According to PBEsol+DMFT, copper aluminum fluoride (CuAlF₆) in P3, #143 has a largest lasting moment of a d shell in the paramagnet of 1.802 μB and a largest instantaneous moment of a d shell of 1.849 μB.

According to PBEsol+DMFT, B2 CoGa has a largest lasting moment of a d shell in the paramagnet of 0.202 μB, a largest instantaneous moment of a d shell of 1.370 μB and a mass enhancement of the quasiparticles of 1.486.

At the PBEsol+DMFT level, Ba₄CuAgSc₂O₈ in I4/mmm, #139 shows a largest lasting moment of a d shell in the paramagnet of 0.000 μB, a largest instantaneous moment of a d shell of 0.350 μB and a mass enhancement of the quasiparticles of 1.000.

At the PBEsol+DMFT level, spinel Ni₂GeO₄ (+1.5% uniaxial strain along [110]) shows a largest lasting moment of a d shell in the paramagnet of 1.876 μB and a largest instantaneous moment of a d shell of 1.909 μB.